First-principles data

Task: estimate the transition-state theory on r2SCAN+rVV10 result for one HCl molecule in densified amorphous SiO2 (at one cell's bottleneck, in a ring of 8 Si and 8 O atoms, centred 1.77 Å from the nearest atom of the undisturbed glass, closest contact H to O 1.71 Å) (remark: not checked against measurements; the glass is a bond-switching model; for the intact gas, which may also react with the glass; uncertain by an order of magnitude or more; a real film may be far more permeable).
Answer: decimal logarithm of the permeability P (mol m⁻¹ s⁻¹ Pa⁻¹) of that simulation cell in the dilute-gas limit at 25 °C -50.2, decimal logarithm of the permeability P (mol m⁻¹ s⁻¹ Pa⁻¹) of that simulation cell in the dilute-gas limit at 200 °C -37.5, decimal logarithm of the permeability P (mol m⁻¹ s⁻¹ Pa⁻¹) of that simulation cell in the dilute-gas limit at 400 °C -31.1 and decimal logarithm of the permeability P (mol m⁻¹ s⁻¹ Pa⁻¹) of that simulation cell in the dilute-gas limit at 900 °C -24.4

Q: What does transition-state theory on PBE0-D3(BJ) on r2SCAN+rVV10 geometries give for one Ne atom in amorphous Si3N4 network (remark: not checked against measurements; a learned potential made the glass; uncertain by an order of magnitude or more; a real film may be far more permeable; in some cells the top is approximate, as no saddle converged)?
A: The log10 of the permeability coefficient in mol/(m·s·Pa) at infinite dilution and 25 °C, median over 5 simulation cells is -90.5, the log10 of the permeability coefficient in mol/(m·s·Pa) at infinite dilution and 200 °C, median over 5 simulation cells is -62.1, the log10 of the permeability coefficient in mol/(m·s·Pa) at infinite dilution and 400 °C, median over 5 simulation cells is -47.8 and the log10 of the permeability coefficient in mol/(m·s·Pa) at infinite dilution and 900 °C, median over 5 simulation cells is -33.2.

Task: estimate the transition-state theory on PBE0-D3(BJ) on r2SCAN+rVV10 geometries result for one H2 molecule in borophosphosilicate glass with three B and two P to 14 Si (modelled as Si28B6P4O75) (remark: not checked against measurements; the glass is a bond-switching model; uncertain by an order of magnitude or more; a real film may be far more permeable; in some cells one of the path's saddles is unconfirmed, so the barrier may be too low).
Answer: log10 of the permeability coefficient in mol/(m·s·Pa) at infinite dilution and 25 °C, median over 5 simulation cells -18.1, log10 of the permeability coefficient in mol/(m·s·Pa) at infinite dilution and 200 °C, median over 5 simulation cells -16.1, log10 of the permeability coefficient in mol/(m·s·Pa) at infinite dilution and 400 °C, median over 5 simulation cells -15.0 and log10 of the permeability coefficient in mol/(m·s·Pa) at infinite dilution and 900 °C, median over 5 simulation cells -13.9

Task: estimate the transition-state theory on r2SCAN on r2SCAN+rVV10 geometries result for one N2 molecule in p-OSG (SiCOH) with 2 CH3 per 3 Si (cell composition Si27C18O45H54) (remark: not checked against measurements; the glass is a bond-switching model; may be far too high, as there is hardly a barrier; uncertain by an order of magnitude or more; a real film may be far more permeable; in some cells a lower path may be missing, or the top is approximate, as no saddle converged, or what the saddle joins is unconfirmed).
Answer: log10 of the permeability coefficient in mol/(m·s·Pa) at infinite dilution and 25 °C, median over 5 simulation cells -13.2, log10 of the permeability coefficient in mol/(m·s·Pa) at infinite dilution and 200 °C, median over 5 simulation cells -13.0 and log10 of the permeability coefficient in mol/(m·s·Pa) at infinite dilution and 400 °C, median over 5 simulation cells -12.9

Task: estimate the transition-state theory on r2SCAN+rVV10 result for one Ne atom in amorphous HfO2 (at one cell's bottleneck, in a ring of 5 Hf and 5 O atoms, centred 0.82 Å from the nearest atom of the undisturbed glass, closest contact Ne to O 2.18 Å) (remark: not checked against measurements; a learned potential made the glass; bonds of the glass change; uncertain by an order of magnitude or more; a real film may be far more permeable).
Answer: decimal logarithm of the permeability P (mol m⁻¹ s⁻¹ Pa⁻¹) of that simulation cell in the dilute-gas limit at 25 °C -48.8, decimal logarithm of the permeability P (mol m⁻¹ s⁻¹ Pa⁻¹) of that simulation cell in the dilute-gas limit at 200 °C -35.9 and decimal logarithm of the permeability P (mol m⁻¹ s⁻¹ Pa⁻¹) of that simulation cell in the dilute-gas limit at 400 °C -29.4

Q: What does transition-state theory on r2SCAN+rVV10 give for one NO molecule in amorphous SiC:H dielectric whose H atomic fraction is 42% (represented by Si40C44H60) (at the bottleneck of one cell, in a ring of 9 Si and 9 C atoms, centered 1.74 Å from the nearest atom of the unperturbed glass, shortest contact O–H 1.89 Å) (remark: not checked against measurements; the glass is a bond-switching model; the search can miss sites where the gas takes an electron or reacts; for the intact gas, which may also react with the glass; the gas is partly an ion, which semilocal DFT favours; the barrier is only a lower bound for its path; a lower path may be missing; uncertain by an order of magnitude or more; a real film may be far more permeable)?
A: The decimal logarithm of the permeability P (mol m⁻¹ s⁻¹ Pa⁻¹) of that simulation cell in the dilute-gas limit at 25 °C is -38.1, the decimal logarithm of the permeability P (mol m⁻¹ s⁻¹ Pa⁻¹) of that simulation cell in the dilute-gas limit at 200 °C is -29.9 and the decimal logarithm of the permeability P (mol m⁻¹ s⁻¹ Pa⁻¹) of that simulation cell in the dilute-gas limit at 400 °C is -25.7.

Q: What does transition-state theory on r2SCAN+rVV10 give for one NH3 molecule in FSG dielectric (SiOF) with [F] = 7 at.% (Si36F8O68) (single-cell bottleneck, center-to-nearest-atom distance 2.26 Å in the pristine glass, closest approach 2.19 Å between H and O) (remark: not checked against measurements; the glass is a bond-switching model; may hold only below about 10^5 Pa; a lower path may be missing; uncertain by an order of magnitude or more; a real film may be far more permeable)?
A: The decimal logarithm of the permeability P (mol m⁻¹ s⁻¹ Pa⁻¹) of that simulation cell in the dilute-gas limit at 25 °C is -20.6.

Q: What does transition-state theory on r2SCAN+rVV10 give for one HF molecule in amorphous SiBCN (hydrogen content 8 at.%, cell composition Si28B24N54C8H10) (single-cell bottleneck, center-to-nearest-atom distance 2.05 Å in the pristine glass, closest approach 2.08 Å between H and N) (remark: not checked against measurements; the glass is a bond-switching model; for the intact gas, which may also react with the glass; the gas reacts beyond the saddle; uncertain by an order of magnitude or more; a real film may be far more permeable)?
A: The decimal logarithm of the permeability P (mol m⁻¹ s⁻¹ Pa⁻¹) of that simulation cell in the dilute-gas limit at 200 °C is -14.0 and the decimal logarithm of the permeability P (mol m⁻¹ s⁻¹ Pa⁻¹) of that simulation cell in the dilute-gas limit at 400 °C is -14.1.

Q: What does transition-state theory on r2SCAN+rVV10 give for one NH3 molecule in amorphous SiOCN (hydrogen content 11 at.%, cell composition Si40O40N18C10H14) (remark: not checked against measurements; the glass is a bond-switching model; uncertain by an order of magnitude or more; a real film may be far more permeable)?
A: The log10 of the permeability coefficient in mol/(m·s·Pa) at infinite dilution and 200 °C, median over 5 simulation cells is -20.8 and the log10 of the permeability coefficient in mol/(m·s·Pa) at infinite dilution and 400 °C, median over 5 simulation cells is -19.2.

Q: What does transition-state theory on r2SCAN+rVV10 give for one HF molecule in Si44N62H26 model of a-SiN:H with 20% hydrogen content (at the bottleneck of one simulation cell, in a ring of 7 Si and 7 N, centered 0.88 Å from the nearest atom of the unperturbed glass, shortest contact H–H 1.09 Å) (remark: not checked against measurements; the glass is a bond-switching model; may hold only below about 10^-1 Pa; for the intact gas, which may also react with the glass; uncertain by an order of magnitude or more; a real film may be far more permeable)?
A: The decimal logarithm of the permeability P (mol m⁻¹ s⁻¹ Pa⁻¹) of that simulation cell in the dilute-gas limit at 25 °C is -52.6.

Task: estimate the transition-state theory on r2SCAN on r2SCAN+rVV10 geometries result for one NH3 molecule in amorphous SiO2 with one OH group per six Si atoms (Si36O75H6 model) (remark: not checked against measurements; the glass is a bond-switching model; may hold only below about 10^-1 Pa; uncertain by an order of magnitude or more; a real film may be far more permeable; in some cells what the saddle joins is unconfirmed, or the barrier is only a lower bound for its path, or a lower path may be missing, or one of the path's saddles is unconfirmed, so the barrier may be too low).
Answer: log10 of the permeability coefficient in mol/(m·s·Pa) at infinite dilution and 25 °C, median over 5 simulation cells -26.4

Task: estimate the transition-state theory on r2SCAN on r2SCAN+rVV10 geometries result for one Xe atom in Si22C22O33H66 supercell representing low-k OSG (SiCOH) with one terminal methyl per Si (remark: not checked against measurements; the glass is a bond-switching model; uncertain by an order of magnitude or more; a real film may be far more permeable; in some cells what the saddle joins is unconfirmed, or the barrier is only a lower bound for its path, or one of the path's saddles is unconfirmed, so the barrier may be too low, or a lower path may be missing, or the top is approximate, as no saddle converged).
Answer: log10 of the permeability coefficient in mol/(m·s·Pa) at infinite dilution and 25 °C, median over 5 simulation cells -27.5, log10 of the permeability coefficient in mol/(m·s·Pa) at infinite dilution and 200 °C, median over 5 simulation cells -22.5 and log10 of the permeability coefficient in mol/(m·s·Pa) at infinite dilution and 400 °C, median over 5 simulation cells -19.9

Q: What does transition-state theory on r2SCAN+rVV10 give for one H2 molecule in H-free amorphous silicon oxycarbide with 9 at.% C (Si42C10O64 model) (at the migration bottleneck of one glass model, inside a ring with 10 Si, 1 C and 9 O members, centred 2.33 Å from the nearest atom before gas insertion, tightest contact 2.20 Å from guest H to host O) (remark: not checked against measurements; the glass is a bond-switching model; uncertain by an order of magnitude or more; a real film may be far more permeable)?
A: The decimal logarithm of the permeability P (mol m⁻¹ s⁻¹ Pa⁻¹) of that simulation cell in the dilute-gas limit at 25 °C is -16.9, the decimal logarithm of the permeability P (mol m⁻¹ s⁻¹ Pa⁻¹) of that simulation cell in the dilute-gas limit at 200 °C is -15.5, the decimal logarithm of the permeability P (mol m⁻¹ s⁻¹ Pa⁻¹) of that simulation cell in the dilute-gas limit at 400 °C is -14.8 and the decimal logarithm of the permeability P (mol m⁻¹ s⁻¹ Pa⁻¹) of that simulation cell in the dilute-gas limit at 900 °C is -13.9.

Task: estimate the transition-state theory on rev-vdW-DF2 on r2SCAN+rVV10 geometries result for one N2 molecule in sp²-bonded amorphous BN (remark: not checked against measurements; the glass is a bond-switching model; for the intact gas, which may also react with the glass; may be too low, as a cell with no path isn't counted; uncertain by an order of magnitude or more; a real film may be far more permeable).
Answer: log10 of the permeability coefficient in mol/(m·s·Pa) at infinite dilution and 25 °C, median over 3 simulation cells -44.4, log10 of the permeability coefficient in mol/(m·s·Pa) at infinite dilution and 200 °C, median over 3 simulation cells -33.7 and log10 of the permeability coefficient in mol/(m·s·Pa) at infinite dilution and 400 °C, median over 3 simulation cells -28.2

Q: What does transition-state theory on r2SCAN on r2SCAN+rVV10 geometries give for one CO molecule in phosphorus-doped oxide (PSG) with 1 P per 8 Si (Si32P4O74 cell) (remark: not checked against measurements; the glass is a bond-switching model; uncertain by an order of magnitude or more; a real film may be far more permeable; in some cells what the saddle joins is unconfirmed, or the top is approximate, as no saddle converged)?
A: The log10 of the permeability coefficient in mol/(m·s·Pa) at infinite dilution and 25 °C, median over 5 simulation cells is -33.2, the log10 of the permeability coefficient in mol/(m·s·Pa) at infinite dilution and 200 °C, median over 5 simulation cells is -26.7, the log10 of the permeability coefficient in mol/(m·s·Pa) at infinite dilution and 400 °C, median over 5 simulation cells is -23.4 and the log10 of the permeability coefficient in mol/(m·s·Pa) at infinite dilution and 900 °C, median over 5 simulation cells is -19.9.

Q: What does transition-state theory on r2SCAN+rVV10 give for one Kr atom in OSG (SiCOH) with a Si-CH2-Si to Si-O-Si ratio of 1:3 (Si32C16O48H32 cell) (migration bottleneck in a single cell, within a ring of 12 Si, 3 C and 9 O, nearest atom of the unperturbed glass 1.58 Å from the center, Kr–H the shortest contact at 2.45 Å) (remark: not checked against measurements; the glass is a bond-switching model; uncertain by an order of magnitude or more; a real film may be far more permeable)?
A: The decimal logarithm of the permeability P (mol m⁻¹ s⁻¹ Pa⁻¹) of that simulation cell in the dilute-gas limit at 200 °C is -19.5 and the decimal logarithm of the permeability P (mol m⁻¹ s⁻¹ Pa⁻¹) of that simulation cell in the dilute-gas limit at 400 °C is -17.8.